vanadium iridium silicide (VIr4Si5) in P3m1 by HSE → calculated energy band gap 0.00 eV